Computed values

Task: estimate the HISS result for a (11-20)-oriented surface of hexagonal AlTi4C2S in P-6m2, no. 187 (6.2-Å-thick slab).
Answer: calculated band gap 0.00 eV

Task: estimate the HSE03 result for a (11-20)-oriented surface of hexagonal ordered Ta1.5Nb0.5CN in P-6m2, no. 187 (4.5-Å-thick slab).
Answer: calculated band gap 0.00 eV